With RPBE//rev-vdW-DF2, we obtain for the reaction SiHCl3* → SiHCl2* + Cl* on Si-terminated MnP-type RhSi(011) (axes b < a < c) precovered with 12.6 Si per nm² (1.58 nm² cell) (remark: not checked against measurements; the surface itself rearranges; the search may have missed a lower arrangement of the layer) a surface reaction energy ΔE, each adsorbate in its own cell of -0.74 eV.

Calculations on the reaction In-O + H2S → In-SH + H-O of one molecule with one In-O bond in amorphous phase of InGaZnO4 (at one representative 2.13 Å In–O bond, attacked In coordinated by 6 O, leaving O by 1 Ga and 2 In at 98° and 136° to that bond) with r2SCAN+rVV10 (remark: this method missed its lab check on reaction energies; a learned potential made the glass; other bonds change too; the search is unsure in glasses with a metal; the molecule falls apart with no barrier) yield an overall reaction energy from the free gas molecule and guest-free glass to the product (negative if downhill) of 1.64 eV.

Calculations on the reaction AlH(CH3)2* → AlH(CH3)* + CH3* on Al/Ni-terminated NiAl(110) precovered with 1.2 iPr-amd per nm² (1.64 nm² cell, iPr-amd: N,N'-diisopropylacetamidinate) with r2SCAN+rVV10//rev-vdW-DF2 (remark: this method puts whole depositions too far uphill) yield a surface reaction energy ΔE, each adsorbate in its own cell of 0.08 eV.

Calculations on the reaction Si2H6* → SiH3SiH2* + H* on Ni/Si-terminated NiSi(111) precovered with 1.9 dmap per nm² (1.54 nm² cell, dmap: 1-dimethylamino-2-propoxide) with rev-vdW-DF2 (remark: not checked against measurements; an adsorbed state may be short-lived; the layer rearranges into a lower form than its reference; the layer has a lower arrangement that the search missed) yield a surface reaction energy ΔE, each adsorbate in its own cell of -1.06 eV.

With optB88-vdW//rev-vdW-DF2, we obtain for the elementary reaction ZrCl4(ads) + AlH2(ads) → AlH2Cl(ads) + ZrCl3(ads) on the Al-terminated (110) surface of ZrAl3 (D0_23) (remark: this method puts whole depositions too far uphill) a surface reaction energy ΔE, each adsorbate in its own cell of 0.32 eV.

With r2SCAN+rVV10//rev-vdW-DF2, we obtain for the bond-breaking step Al(CH3)3Cl* → Al(CH3)2Cl* + CH3* on the Al/Cu-terminated (101) slab of θ-CuAl2 (remark: this method puts whole depositions too far uphill) a surface reaction energy ΔE, each adsorbate in its own cell of -0.96 eV.

With HSE06-D3(BJ)//r2SCAN+rVV10, we obtain for the reaction OH* + H* → H2O(g) (recombinative desorption) at two neighbouring top atoms (In-OH and In-H) on otherwise H-covered InN(0001) (H on three top atoms in four, 1.30 nm² cell) (remark: not checked against measurements; the surface rearranged as it relaxed) an E_rxn to fully separated products of 1.37 eV.

Calculations on N2H4* → NH2NH* + H* on Ru(10-15) precovered with 5.9 C2H5/nm² (1.35 nm² surface supercell) with RPBE//rev-vdW-DF2 (remark: not checked against measurements; the layer rearranges into a lower form than its reference; the layer rearranges into a higher form than its reference, and a lower one may exist; the layer has a lower arrangement that the search missed; the search may have missed a lower arrangement of the layer) yield a surface reaction energy ΔE, each adsorbate in its own cell of -0.13 eV.